DFT results

Rh5Sb3 in Cmmm; N12; density of states within about 0.2 eV of the Fermi level 0.898 states/eV per atom